When SrMg7Zn24O32 in P1 is calculated with r2SCANh, the calculated band gap with spin-orbit coupling is 2.72 eV, the density is 5.08 g/cm³ and the energy above competing phases is 39 meV/atom.

When RuIr2 in P-3m1, no. 164 is calculated with r2SCAN meta-GGA, the shear modulus is 241 GPa and the Young's modulus is 593 GPa.

In experiments on SrPdGe3 (I4mm), the band gap is 0 eV (BaNiSn3 type, a metal, no gap). When SrPdGe3 in I4mm, no. 107 is calculated with r2SCAN+rVV10, the calculated band gap is 0.00 eV.

As measured, Mn3Ge (I4/mmm) has an ordered moment of 3.3 μB (D0_22, for Mn, 298 K, composition Mn3.4Ge, site I, alternative solution) and a saturation magnetisation of 0.09 T (D0_22, 298 K). When D022 Mn3Ge is calculated with r2SCAN meta-GGA, the largest atomic moment is 3.60 μB, the magnetisation is 0.27 T, the size of the spin polarisation at Fermi level is 57 % and the lead of parallel spins over the best other order is -153 meV per magnetic atom.